First-principles data

Calculations on AlGa2In2P2As3 (Cm, monoclinic) with PBEsol yield an atomic volume of 24 Å³ per atom.